Q: What does r2SCAN meta-GGA give for Zr3TaNi2 (Fmm2) (remark: metallic, and in good metals electrons carry most of the heat)?
A: The electronic thermal conductivity from the Wiedemann–Franz law at 300 K is 11 W/mK, the B/G is 4.74, the longitudinal sound velocity is 4.54 km s⁻¹, the shear-wave speed cs is 1.84 km s⁻¹, the average sound speed v_avg is 2.09 km s⁻¹, the Debye temp. is 240 K and the minimal lattice thermal conductivity (k_min) is 0.68 W/mK.

Task: estimate the r2SCAN meta-GGA result for HfTi3CN3 (Pm-3m, cubic) (remark: metallic, and in good metals electrons carry most of the heat).
Answer: electronic thermal conductivity from the Wiedemann–Franz law at 300 K 42 W/mK, B/G 1.41, longitudinal sound velocity 8.49 km s⁻¹, shear-wave speed cs 5.12 km s⁻¹, average sound speed v_avg 5.66 km s⁻¹, Debye temp. 776 K and minimal lattice thermal conductivity (k_min) 2.2 W/mK

Q: What does r2SCAN meta-GGA give for MgHfRh4Zn2 (P4/mmm, tetragonal) (remark: metallic, and in good metals electrons carry most of the heat)?
A: The Wiedemann–Franz estimate of the electron thermal conductivity in PBEsol at 300 K is 80 W/mK, the B/G is 2.24, the longitudinal sound velocity is 5.15 km s⁻¹, the shear-wave speed cs is 2.72 km s⁻¹, the average sound speed v_avg is 3.04 km s⁻¹, the Debye temp. is 371 K and the minimal lattice thermal conductivity (k_min) is 0.99 W/mK.

Task: estimate the r2SCAN meta-GGA result for tau4-FeAl3Si2 (Pbcn, orthorhombic) (remark: metallic, and in good metals electrons carry most of the heat).
Answer: electronic thermal conductivity from the Wiedemann–Franz law at 300 K 9.9 W/mK, B/G 1.42, longitudinal sound velocity 8.06 km s⁻¹, shear-wave speed cs 4.86 km s⁻¹, average sound speed v_avg 5.37 km s⁻¹, Debye temp. 660 K and minimal lattice thermal conductivity (k_min) 1.7 W/mK

Task: estimate the r2SCAN meta-GGA result for Ni2GeSi (Pmn21) (remark: metallic, and in good metals electrons carry most of the heat).
Answer: electronic thermal conductivity from the Wiedemann–Franz law at 300 K 68 W/mK, B/G 2.14, longitudinal sound velocity 6.09 km s⁻¹, shear-wave speed cs 3.27 km s⁻¹, average sound speed v_avg 3.65 km s⁻¹, Debye temp. 468 K and minimal lattice thermal conductivity (k_min) 1.3 W/mK

Q: What does r2SCAN meta-GGA give for HfPdCu4 (F-43m, cubic) (remark: metallic, and in good metals electrons carry most of the heat)?
A: The electronic thermal conductivity from the Wiedemann–Franz law at 300 K is 36 W/mK, the B/G is 2.52, the longitudinal sound velocity is 4.88 km s⁻¹, the shear-wave speed cs is 2.49 km s⁻¹, the average sound speed v_avg is 2.78 km s⁻¹, the Debye temp. is 350 K and the minimal lattice thermal conductivity (k_min) is 0.98 W/mK.

Q: What does r2SCAN meta-GGA give for GdRh3B2 (P6/mmm, hexagonal) (remark: metallic, and in good metals electrons carry most of the heat)?
A: The Wiedemann–Franz estimate of the electron thermal conductivity in PBEsol at 300 K is 22 W/mK, the B/G is 3.17, the longitudinal sound velocity is 5.49 km s⁻¹, the shear-wave speed cs is 2.59 km s⁻¹, the average sound speed v_avg is 2.91 km s⁻¹, the Debye temp. is 367 K and the minimal lattice thermal conductivity (k_min) is 1.1 W/mK.

Q: What does r2SCAN meta-GGA give for NbRhP (Pnma, orthorhombic) (remark: metallic, and in good metals electrons carry most of the heat)?
A: The Wiedemann–Franz estimate of the electron thermal conductivity in PBEsol at 300 K is 5.1 W/mK, the B/G is 2.76, the longitudinal sound velocity is 6.42 km s⁻¹, the shear-wave speed cs is 3.18 km s⁻¹, the average sound speed v_avg is 3.56 km s⁻¹, the Debye temp. is 438 K and the minimal lattice thermal conductivity (k_min) is 1.2 W/mK.